Simulation summary

Crystal & Symmetry & System & Functional & Remark & Result \\
\hline
transition state for gas-phase ligand exchange between SiHCl3 and AlH(CH3)2 to give SiH2Cl2 and Al(CH3)2Cl & - & singlet pathway & ωB97X-D3(BJ) & - & unsigned imaginary frequency ν_i 180 cm-1; d(Si–Al) of the additional bond between the reactants 2.92 Å; Si–Al Mayer BO (additional inter-reactant bond) 0.16; Hirshfeld fragment charge (first reactant) -0.05 e \\
EtSH adsorbed on bare rutile TiO2(110) & - & coverage 0.87 × 10¹⁴ cm⁻², molecular state & r2SCAN+rVV10 & - & Bader net charge on the adsorbed molecule or its fragments 0.13 e; vacuum-level change caused by the adsorbate -0.84 eV \\
Co & P6_3/mmc & P randomly substituted for Co, 6.2 defects per 100 lattice sites, initialized ferromagnetically, no phonons, orientationally averaged, Mott two-current model without spin mixing & LDA + Kubo-Greenwood on PBEsol geometries & not checked against measurements; spin mixing could raise it; functionals differ widely on it & electrical resistivity in the T → 0 limit 43.5 uOhm cm; residual resistivity per unit defect concentration 7.0 μΩ cm per % of sites \\
interstitial H in amorphous In-Ga-Zn oxide (In:Ga:Zn = 5:1:6) & - & 162-atom sample no. 4 & DD-PBE0 & a learned potential made the glass; not checked against measurements & energy below the CB edge at which the formation energies of the most stable +1 site and the most stable -1 site cross (hydride only for charge -1) -0.68 eV; (+1/-1) charge transition level below the conduction band minimum, between the most stable site of each charge state -0.38 eV \\